DFT results

When a Ce dopant on a Hf site in melt-quenched amorphous HfO2 (Δμ_Ce = 0 (fcc), Δμ_Hf = 0 (hcp), E_F − E_VBM = 0, site average) is calculated with DFT-r2SCAN (remark: the same calculation in HSE06 failed its lab check; a learned potential made the glass), the formation energy (charge +1) is 0.76 eV, the formation energy (charge 0) is 0.97 eV and the formation energy (charge -1) is 3.80 eV.